Computed values

compound & space group & theory & mean distance from Te to its nearest neighbour [Å] \\
\hline
ordered ScTe$_{1.75}$Se$_{0.25}$ & #1 & r2SCAN & 2.817 \\